Simulation summary

HSE06 (relaxed in HSE06) + transition-state theory with r²SCAN prefactors predicts that O-vacancy defect in a-In-Ga-Zn-O of metal composition In:Ga:Zn = 2:1:2 (atomic) (S1 (161-atom structural model)) (remark: a learned potential made the glass; not checked against measurements; corrected for the glass's own relaxation) has an activation energy of the defect's diffusivity at charge +2, 100 to 400 °C of 1.52 eV and a log10 of the diffusion pre-exponential factor D0 in cm²/s, charge state +2, 100 to 400 °C of -0.1.
DD-PBE0 + transition-state theory with r²SCAN prefactors predicts that H interstitial in amorphous Sn-Zn-O (Sn:Zn = 1:2) (S5 (154-atom structural model)) (remark: a learned potential made the glass; the activation energy is too high, to judge by measurements on In-Ga-Zn oxides) has an activation energy of the defect's diffusivity at charge +1, 100 to 400 °C of 1.05 eV and a log10 of the diffusion pre-exponential factor D0 in cm²/s, charge state +1, 100 to 400 °C of -1.4.
r²SCAN + transition-state theory gives H interstitial in amorphous In-Ga-Zn-O (In:Ga:Zn = 2:1:1) (S6 (171-atom structural model)) (remark: a learned potential made the glass; the activation energy is too high, to judge by measurements) an activation energy of the defect's diffusivity at charge +1, 100 to 400 °C of 1.07 eV and a log10 of the diffusion pre-exponential factor D0 in cm²/s, charge state +1, 100 to 400 °C of -2.9.
r²SCAN + transition-state theory predicts that H interstitial in amorphous In-Zn-O (In:Zn = 2:1) (S4 (168-atom structural model)) (remark: a learned potential made the glass; the activation energy is too high, to judge by measurements) has an activation energy of the defect's diffusivity at charge +1, 100 to 400 °C of 1.22 eV and a log10 of the diffusion pre-exponential factor D0 in cm²/s, charge state +1, 100 to 400 °C of -1.8.